DFT results

crystal, symmetry, system, theory, remark, result
BaAu6Si8, "R-3, rhombohedral", "Ge dopant on a Si site (GeSi) (6-fold site), substituted fraction x = 1/16", DFT (r2SCAN), -, lattice constant a 9.067 Å; lattice constant c 12.21 Å; mean distance from the doped site to its 6 nearest neighbours 2.559 Å; change in volume per atom 0.655 %
Ca2AuGe2 (010), "C2/m, monoclinic", slab thickness = 4.4 Å, DFT (PBEsol), -, density of states within about 0.2 eV of the Fermi level 0.668 states/eV per atom
EuAl3B4O12, "R32, rhombohedral", "S dopant on an O site (SO) (site 2 of 3), substituted fraction x = 1/24", DFT (PBEsol), -, lattice constant a 9.491 Å; lattice constant c 7.365 Å; mean distance from the doped site to its nearest neighbour 1.787 Å; change in volume per atom 3.936 %
Sc4BiAsSe2, "P2/m, monoclinic", -, HSE12, -, density of states within about 0.4 eV of the Fermi level 0.322 states/eV per atom
TaNbCoSi2, "Imm2, orthorhombic", -, DFT (PBEsol), doubtful: it relaxed to a cell whose proportions differ from the given one's by over 8%, volume 13.8 Å³ per atom
Nb4Co3RuAl2, "C2, monoclinic", -, HLE17, -, density of states within about 0.4 eV of the Fermi level 1.002 states/eV per atom
Co3PdNi2 (110), "P4/mmm, tetragonal", slab thickness = 3.5 Å, DFT (PBEsol), -, work function 4.92 eV
ScIrAl2, -, "(001) thin film, around 14 Å in thickness, indices relative to the ordered structure's axes, outermost Al exchanged for Ga", hybrid DFT (HSE06), -, density of states within about 0.2 eV of the Fermi level 0.414 states/eV per atom
orthorhombic perovskite lanthanum scandate, -, "Cd dopant on a Sc site (CdSc), substituted fraction x = 1/8", DFT (r2SCAN), -, lattice constant a 5.829 Å; lattice constant b 8.135 Å; lattice constant c 5.686 Å; mean distance from the doped site to its 6 nearest neighbours 2.211 Å; change in volume per atom 1.188 %
Na2GeSe3, "P21/c, monoclinic", -, PET-OMat-S (machine-learned potential), -, formation energy -0.77 eV per atom
Ti3SiO8, "Cm, monoclinic", -, LDA+U, -, computed widest gap near the Fermi level 3.246 eV; computed gap between filled and empty levels 3.246 eV
Pd2NiF8 (100), "C2/m, monoclinic", slab thickness = 8.9 Å, hybrid DFT (HSE06), not the ground state, largest spin moment on one atom 1.026 μB